Calculated properties

Crystal, Symmetry, Case, Functional, Remark, Result
SrTe₂, "I4/mcm, tetragonal", -, r2SCAN, "doubtful: differences from other cells or methods may come from unequal k-meshes, smearings or other settings", directionally averaged linear coefficient of thermal expansion (CTE) at 300 K 17.06 10⁻⁶/K; linear thermal expansion coefficient perpendicular to the c axis at 300 K 11.22 10⁻⁶/K; linear thermal expansivity along c at 300 K 28.73 10⁻⁶/K; mean Gruneisen parameter ⟨γ⟩ (300 K) 1.518
MgY₂SnO₆, "R3̄, rhombohedral", -, r2SCAN, -, density ρ 5.560 g/cm^3; average nearest-neighbor distance 2.088 Å; a 5.570 Å; cell parameter along the c axis 13.90 Å; mean Y-site bond distance (CN = 3) 2.208 Å
Be₂PbZnTe₄, "P3m1, trigonal", -, PBEsol+U, -, calculated band-gap energy 0.3 eV
gallium vanadate, "F4̄3m, cubic", -, PBEsol, -, static dielectric constant κ 5
MgAg₂GeO₄, "I4̄, tetragonal", -, optB88-vdW, -, calculated E_g^dir 0.603 eV
PtMgIn, "F4̄3m, cubic", -, LDA, -, density of electronic states g(E) within roughly 0.4 eV on either side of the Fermi level 0.422 states/eV per atom; maximum zone-centre vibrational frequency of the computational cell 247.7 cm-1
LaCuZnGa₂, "I4̄m2, tetragonal", -, HSE12+SOC, -, mean atomic volume 19 Å^3/atom
NbLiCu₄, "F4̄3m, cubic", lattice fixed to that of NbPdCu₄, optB86b-vdW, -, density of electronic states g(E) within roughly 0.2 eV on either side of the Fermi level 0.691 states/eV per atom